Computed values

Calculations on LuTiB4 (#71) with DFT-LDA yield a D(E) averaged from about 0.4 eV below to about 0.4 eV above E_F of 0.230 states/eV per atom. Calculations on N substituting for O in WO3 (Pm-3m) (1 in 24) with DFT (PBE) yield a net spin magnetization integrated over the cell of 1 μ_B and a maximum spin magnetic moment on a single atom of 0.434 μ_B. Calculations on a neutral Se vacancy (site 4 of 7) in InGa7Se7S (P3m1) (48-atom cell, from the pure elements) with PET-MAD-S 1.6+D3(BJ) (machine-learned potential) yield a formation energy E_f of 3.40 eV. Calculations on Cu3TaSeS3 (#160) with DFT (PBEsol) yield a volume of 20.5 Å3/atom.